First-principles data

[r²SCAN+U+rVV10] C₂H₂₀CuLi₂N₆O₂₂P₆ (space group P-1): average Bader charge of H = 0.55 e
[DFT-r2SCAN] Mg-Rh-Ga compound Mg₂RhGa₆ (space group P-3m1): average Bader charge of Mg = 1.59 e, average Bader charge of Rh = -1.57 e, average Bader charge of Ga = -0.27 e
[DFT-r2SCAN] Rh₂Sr₂As₂N (space group C2/m): average Bader charge of Sr = 1.42 e, average Bader charge of Rh = -0.12 e, average Bader charge of As = -0.65 e, average Bader charge of N = -1.29 e
[r²SCAN+rVV10] manganese titanium sulfide MnTi₅S₁₀ (space group P-3m1): average Bader charge of Mn = 1.16 e, average Bader charge of Ti = 1.80 e, average Bader charge of S = -1.02 e
[r²SCAN+U] SrMoO₃ (strontium molybdate(IV)) (space group P4/mmm): average Bader charge of Sr = 1.64 e, average Bader charge of Mo = 2.32 e, average Bader charge of O = -1.32 e
[DFT-r2SCAN] Sc5Ni2In4 (space group Pbam): average Bader charge of Sc = 1.43 e, average Bader charge of Ni = -1.45 e, average Bader charge of In = -1.06 e
[r²SCAN+rVV10] calcium gallium bromide Ca₂GaBr (space group P2₁/m): average Bader charge of Ca = 1.35 e, average Bader charge of Ga = -1.77 e, average Bader charge of Br = -0.93 e
[DFT-r2SCAN] CaAu11Si (space group C2/m): average Bader charge of Ca = 1.54 e, average Bader charge of Au = -0.23 e, average Bader charge of Si = 0.96 e
[r²SCAN+rVV10] (CH₆N₃)(BF₄) (space group R3m): average Bader charge of C = 1.87 e, average Bader charge of H = 0.50 e, average Bader charge of B = 2.52 e, average Bader charge of N = -1.31 e, average Bader charge of F = -0.86 e
[DFT-r2SCAN] Ce-Y-Ga compound CeYGa₃ (space group Cmcm): average Bader charge of Ce = 1.43 e, average Bader charge of Y = 1.59 e, average Bader charge of Ga = -1.01 e
[DFT-r2SCAN] Ca-Mg-Ag compound Ca₁₂MgAg₅ (space group Immm): average Bader charge of Ca = 1.12 e, average Bader charge of Mg = -2.95 e, average Bader charge of Ag = -2.11 e
[DFT-r2SCAN] Ag-Zn-Ga compound Ag₂Zn₃Ga₃ (space group C2/m): average Bader charge of Ag = -0.28 e, average Bader charge of Zn = 0.15 e, average Bader charge of Ga = 0.04 e
[DFT-r2SCAN] Y4GeAs3 (space group Pm-3m): average Bader charge of Y = 1.78 e, average Bader charge of Ge = -1.72 e, average Bader charge of As = -1.80 e
[DFT-r2SCAN] silver rhodium fluoride Ag₅Rh₂F₁₂ (space group C2/m): average Bader charge of Ag = 0.90 e, average Bader charge of Rh = 1.64 e, average Bader charge of F = -0.65 e
[DFT-r2SCAN] Hf3Co4P4 (space group Immm): average Bader charge of Hf = 1.71 e, average Bader charge of Co = -0.13 e, average Bader charge of P = -1.16 e
[DFT-r2SCAN] Cr2Pu3N6 (space group I4/mmm): average Bader charge of Cr = 1.58 e, average Bader charge of Pu = 1.96 e, average Bader charge of N = -1.51 e
[DFT-r2SCAN] nickel ruthenium phosphide NiRu₄P₃ (space group P6₃mc): average Bader charge of Ni = 0.16 e, average Bader charge of Ru = 0.07 e, average Bader charge of P = -0.14 e
[DFT-r2SCAN] NH₄RbSO₄ (space group Pnma): average Bader charge of Rb = 0.90 e, average Bader charge of N = -1.18 e, average Bader charge of H = 0.51 e, average Bader charge of S = 4.04 e, average Bader charge of O = -1.45 e
[DFT-r2SCAN] Mg(NO₃)₂ (magnesium nitrate) (space group Pa-3): average Bader charge of Mg = 1.79 e, average Bader charge of N = 0.94 e, average Bader charge of O = -0.61 e
[DFT-r2SCAN] Li4Lu2O5 (space group Cmmm): average Bader charge of Li = 0.90 e, average Bader charge of Lu = 2.13 e, average Bader charge of O = -1.57 e
[r²SCAN+rVV10] AlScPo₃ (space group Ama2): average Bader charge of Sc = 1.63 e, average Bader charge of Al = 1.75 e, average Bader charge of Po = -1.13 e
[r²SCAN+rVV10] rubidium platinum arsenide Rb₅PtAs₂ (space group P6₃/mmc): average Bader charge of Rb = 0.70 e, average Bader charge of Pt = -0.94 e, average Bader charge of As = -1.28 e
[DFT-r2SCAN] barium tin nitride Ba₉Sn₃N₂ (space group P-3m1): average Bader charge of Ba = 1.12 e, average Bader charge of Sn = -2.18 e, average Bader charge of N = -1.78 e
[DFT-r2SCAN] Ta-Nb compound TaNb₅ (space group Cmmm): average Bader charge of Ta = -0.21 e, average Bader charge of Nb = 0.04 e